DFT (LDA) gives InSc2N3(010) surface (No. 71) (film thickness 4.5 Å) a VBM depth below vacuum of 4.5 eV.
PW91 predicts that a P_Br^{0} center in a sheet of Ge2PBr (biaxial strain ε_∥ = +2%, cell size 32 atoms) (remark: doubtful) has a VBM depth below vacuum of 5.4 eV.
DFT (LDA) gives ordered Ga0.5Al0.5N(11-20) surface (No. 156) (film thickness 7.9 Å) a VBM depth below vacuum of 6.0 eV.
DFT-PBE predicts that zinc-blende InP(110) surface (film thickness 4.2 Å) has a VBM depth below vacuum of 5.2 eV. Measurements on the (110) surface of InP (F-43m) find an ionisation energy of 5.69 eV (zincblende, (110) face, 300 K, photoemission).
LAK predicts that the (100) surface of LiGaO2 (Pna21) (13.5 Å film) has a VBM depth below vacuum of 6.0 eV.
optB88-vdW predicts that an atomically thin sheet of NbSe2Br2 has a VBM depth below vacuum of 5.4 eV.
DFT-PBEsol predicts that InAl2As2Sb(010) surface (No. 44) (film thickness 4.2 Å) has a VBM depth below vacuum of 4.8 eV.
DFT-PBEsol predicts that the (001) surface of ZrOS (P213) (8.5 Å film) has a VBM depth below vacuum of 4.9 eV.
DFT-PBEsol predicts that the (10-10) surface of In5GaN6 (P31m) (10.4 Å film) has a VBM depth below vacuum of 5.3 eV.
DFT (r2SCAN) gives an As_Te center (site 3 of 3) in a sheet of ordered AlTe0.5Se0.5 (x_As = 16.7%) a VBM depth below vacuum of 5.5 eV.
DFT (r2SCAN) predicts that a (010) film of ZrO2 (about 10 Å thick) has a VBM depth below vacuum of 7.3 eV.
DFT-PBE gives Ga2AlP2As(11-20) surface (No. 156) (film thickness 7.8 Å) a VBM depth below vacuum of 5.4 eV.